Simulation summary

Q: What does AM05 give for Mg substituting for Ag in NaAg3TiTe4 [P-43m] (1 in 12)?
A: The M<sub>tot</sub> per cell is 1 Bohr magnetons and the max. atomic spin moment m<sub>s</sub> is 0.495 Bohr magnetons.

Q: What does TASK give for the neutral fluorine interstitial in MnCs<sub>2</sub>Se<sub>2</sub> [Ibam, no. 72] (30-atom simulation cell) (remark: not the ground state)?
A: The M<sub>tot</sub> per cell is 28.99 Bohr magnetons and the max. atomic spin moment m<sub>s</sub> is 4.511 Bohr magnetons.

Task: estimate the r²SCAN result for a nitrogen substitutional on oxygen in BaB<sub>2</sub>PbO<sub>6</sub> [R-3, no. 148] (substitution level 1/24).
Answer: M<sub>tot</sub> per cell 1 Bohr magnetons and max. atomic spin moment m<sub>s</sub> 0.528 Bohr magnetons

Task: estimate the LDA result for a neutral Mg interstitial in Mg6NiO8 [Fm-3m] (30-atom cell).
Answer: M<sub>tot</sub> per cell 2 Bohr magnetons and max. atomic spin moment m<sub>s</sub> 0.778 Bohr magnetons

Task: estimate the r²SCAN+D3(BJ) result for a neutral missing oxygen atom (next to 2 Sb and 1 V) in SbVO<sub>4</sub> [I4<sub>1</sub>md, no. 109] (24-atom simulation cell).
Answer: M<sub>tot</sub> per cell 6.001 Bohr magnetons and max. atomic spin moment m<sub>s</sub> 1.563 Bohr magnetons

Q: What does HSE06 give for a neutral N vacancy (next to 6 Zr) in Zr2VCN2 [P3m1] (24-atom cell) (remark: doubtful)?
A: The M<sub>tot</sub> per cell is 0.527 Bohr magnetons and the max. atomic spin moment m<sub>s</sub> is 1.947 Bohr magnetons.

Task: estimate the vdW-DF-C09 result for a titanium substitutional on antimony in tetradymite-type Sb<sub>2</sub>SeTe<sub>2</sub> (substitution level 1/14) (remark: doubtful: the moment doesn't fit the electron count, so bands are partly filled on this k-mesh).
Answer: M<sub>tot</sub> per cell 0.750 Bohr magnetons and max. atomic spin moment m<sub>s</sub> 0.694 Bohr magnetons

Task: estimate the PBEsol result for a neutral hydrogen self-interstitial in hexagonal LaH<sub>3</sub>O<sub>3</sub> [P6<sub>3</sub>/m, no. 176] (28-atom simulation cell).
Answer: M<sub>tot</sub> per cell 1 Bohr magnetons and max. atomic spin moment m<sub>s</sub> 0.030 Bohr magnetons

Q: What does r²SCAN give for Ge substituting for Bi in MnBi2S4 [I41/amd] (1 in 8) (remark: doubtful: the cell isn't fully relaxed)?
A: The M<sub>tot</sub> per cell is 0.889 Bohr magnetons and the max. atomic spin moment m<sub>s</sub> is 4.344 Bohr magnetons.

Task: estimate the r²SCAN result for a selenium substitutional on bromine (3-fold site) in Rb<sub>2</sub>PoBr<sub>6</sub> [I4/m, no. 87] (substitution level 1/24).
Answer: M<sub>tot</sub> per cell 1 Bohr magnetons and max. atomic spin moment m<sub>s</sub> 0.666 Bohr magnetons

Task: estimate the LDA result for an yttrium substitutional on strontium (site 3 of 3) in SrSiO<sub>3</sub> (strontium metasilicate) [P-1, no. 2] (substitution level 1/6) (remark: doubtful: the moment doesn't fit the electron count, so bands are partly filled on this k-mesh).
Answer: M<sub>tot</sub> per cell 0.777 Bohr magnetons and max. atomic spin moment m<sub>s</sub> 0.239 Bohr magnetons

Task: estimate the r²SCAN result for a magnesium substitutional on lithium in LiH<sub>2</sub>AsOF<sub>6</sub> [Imma, no. 74] (substitution level 1/4).
Answer: M<sub>tot</sub> per cell 1 Bohr magnetons and max. atomic spin moment m<sub>s</sub> 0.255 Bohr magnetons

Q: What does PBEsol give for a neutral F interstitial in Sr2CdO3 [Immm] (30-atom cell)?
A: The M<sub>tot</sub> per cell is 1 Bohr magnetons and the max. atomic spin moment m<sub>s</sub> is 0.278 Bohr magnetons.

Q: What does BEEF-vdW give for an iron substitutional on magnesium in Cu<sub>2</sub>MgSiS<sub>4</sub> [Pmn2<sub>1</sub>, no. 31] (substitution level 1/4)?
A: The M<sub>tot</sub> per cell is 4 Bohr magnetons and the max. atomic spin moment m<sub>s</sub> is 3.193 Bohr magnetons.

Q: What does LDA give for Ga substituting for Si in Mg2SiO4 [Cmc21] (1 in 6) (remark: doubtful: the moment doesn't fit the electron count, so bands are partly filled on this k-mesh)?
A: The M<sub>tot</sub> per cell is 0.677 Bohr magnetons and the max. atomic spin moment m<sub>s</sub> is 0.113 Bohr magnetons.

Q: What does LDA give for a phosphorus substitutional on oxygen (2-fold site) in KN<sub>2</sub>O<sub>2</sub>SF<sub>5</sub> [P2<sub>1</sub>/m, no. 11] (substitution level 1/8)?
A: The M<sub>tot</sub> per cell is 1 Bohr magnetons and the max. atomic spin moment m<sub>s</sub> is 0.967 Bohr magnetons.

Q: What does LDA give for Sn substituting for Sb in La3Mn2Sb3O14 [R-3m] (1 in 6)?
A: The M<sub>tot</sub> per cell is 19 Bohr magnetons and the max. atomic spin moment m<sub>s</sub> is 4.776 Bohr magnetons.

Task: estimate the PBEsol result for a neutral missing indium atom (site 1 of 2) in ordered CuIn<sub>0.75</sub>Al<sub>0.25</sub>O<sub>2</sub> [C2/m, no. 12] (32-atom simulation cell).
Answer: M<sub>tot</sub> per cell 3 Bohr magnetons and max. atomic spin moment m<sub>s</sub> 0.320 Bohr magnetons

Task: estimate the rVV10 result for an oxygen substitutional on fluorine (site 3 of 3) in Ge<sub>2</sub>ZrF<sub>8</sub> [C2/m, no. 12] (substitution level 1/32).
Answer: M<sub>tot</sub> per cell 1 Bohr magnetons and max. atomic spin moment m<sub>s</sub> 0.192 Bohr magnetons

Q: What does LDA give for a neutral missing gallium atom (next to 1 N) in Ga<sub>3</sub>NP<sub>2</sub> [Imm2, no. 44] (30-atom simulation cell) (remark: doubtful: the moment doesn't fit the electron count, so bands are partly filled on this k-mesh)?
A: The M<sub>tot</sub> per cell is 0.788 Bohr magnetons and the max. atomic spin moment m<sub>s</sub> is 0.215 Bohr magnetons.

Task: estimate the HSE06 result for a neutral missing hydrogen atom (14-fold site) in Mg<sub>2</sub>EuH<sub>6</sub> [P4/mmm, no. 123] (36-atom simulation cell) (remark: doubtful).
Answer: M<sub>tot</sub> per cell 29 Bohr magnetons

Q: What does PBEsol+U give for Cu substituting for Hf in cotunnite HfO2 [Pnma] (1 in 16) (remark: doubtful: the moment doesn't fit the electron count, so bands are partly filled on this k-mesh)?
A: The M<sub>tot</sub> per cell is 1.918 Bohr magnetons and the max. atomic spin moment m<sub>s</sub> is 0.818 Bohr magnetons.

Task: estimate the PBEsol result for P substituting for O in Sr2GaTaO6 [Fm-3m] (1 in 18) (remark: doubtful: the cell isn't fully relaxed).
Answer: M<sub>tot</sub> per cell 0.125 Bohr magnetons and max. atomic spin moment m<sub>s</sub> 0.050 Bohr magnetons

Q: What does PBEsol give for a mercury substitutional on gallium in GaCdNO [Pca2<sub>1</sub>, no. 29] (substitution level 1/8)?
A: The M<sub>tot</sub> per cell is 1 Bohr magnetons and the max. atomic spin moment m<sub>s</sub> is 0.318 Bohr magnetons.

Task: estimate the B3PW91 result for an yttrium substitutional on magnesium in VMgO<sub>2</sub> [C2/m, no. 12] (substitution level 1/8) (remark: doubtful).
Answer: M<sub>tot</sub> per cell 0.250 Bohr magnetons and max. atomic spin moment m<sub>s</sub> 2.563 Bohr magnetons

Q: What does RS-DDH give for Bi substituting for Sn in Sn2GeS2Se4 [C2/m] (1 in 6) (remark: doubtful)?
A: The M<sub>tot</sub> per cell is 0.001 Bohr magnetons and the max. atomic spin moment m<sub>s</sub> is 0.000 Bohr magnetons.

Task: estimate the AM05 result for a neutral missing lead atom (site 3 of 3) in CdPb<sub>6</sub>Te<sub>7</sub> [I4/mmm, no. 139] (28-atom simulation cell) (remark: doubtful: the moment doesn't fit the electron count, so bands are partly filled on this k-mesh).
Answer: M<sub>tot</sub> per cell 0.862 Bohr magnetons and max. atomic spin moment m<sub>s</sub> 0.166 Bohr magnetons

Q: What does rVV10 give for Se substituting for Cl (site 2 of 4) in GaAlCl4 [P21/c] (1 in 16)?
A: The M<sub>tot</sub> per cell is 1 Bohr magnetons and the max. atomic spin moment m<sub>s</sub> is 0.299 Bohr magnetons.

Q: What does AM05+U give for a manganese substitutional on calcium in CaWO<sub>4</sub> (calcium tungstate) [I4<sub>1</sub>/a, no. 88] (x_Mn = 25%)?
A: The M<sub>tot</sub> per cell is 5 Bohr magnetons and the max. atomic spin moment m<sub>s</sub> is 4.681 Bohr magnetons.

Task: estimate the WC result for a neutral missing beryllium atom in Cu<sub>2</sub>BeI<sub>4</sub> [I-42m, no. 121] (35-atom simulation cell) (remark: doubtful).
Answer: M<sub>tot</sub> per cell 0.500 Bohr magnetons and max. atomic spin moment m<sub>s</sub> 0.029 Bohr magnetons

Task: estimate the SCAN result for a tellurium substitutional on iodine (5-fold site) in MgLi<sub>2</sub>I<sub>4</sub> [Cmmm, no. 65] (substitution level 1/16).
Answer: M<sub>tot</sub> per cell 1 Bohr magnetons and max. atomic spin moment m<sub>s</sub> 0.398 Bohr magnetons

Q: What does LDA give for a vanadium substitutional on silicon (site 1 of 3) in ordered Si<sub>0.5</sub>Ge<sub>0.5</sub> [P6<sub>3</sub>mc, no. 186] (substitution level 1/18) (remark: doubtful: the moment doesn't fit the electron count, so bands are partly filled on this k-mesh)?
A: The M<sub>tot</sub> per cell is 1.459 Bohr magnetons and the max. atomic spin moment m<sub>s</sub> is 1.413 Bohr magnetons.